First-principles data

* rhombohedral perovskite LaAlO3: DFT (PBE) formation energy -3.32 eV atom⁻¹; vs lab value: formation enthalpy = -3588 kJ/mol for La2Al2O6, or -3.7185 eV/atom (298 K)
* Ga2Al2PN3 (Fmm2): DFT (PBE) formation energy -0.65 eV atom⁻¹
* Hf3N4 (I-43d): r2SCAN meta-GGA formation energy -1.67 eV atom⁻¹
* NbVAs4 (Cm): PET-OMat-S (machine-learned potential) formation energy -0.41 eV atom⁻¹
* ScAlInGaO6 (R3): SevenNet-l3i5 (machine-learned potential) formation energy -2.44 eV atom⁻¹
* Rh3Co2Ni (R32): rSCAN (remark: doubtful: it includes the strain energy of another functional's geometry) formation energy 0.02 eV atom⁻¹
* Ga6As5Sb (R3): r2SCAN meta-GGA formation energy -0.40 eV atom⁻¹
* SnGeCSi5 (Amm2): DFT (PBEsol) formation energy 0.36 eV atom⁻¹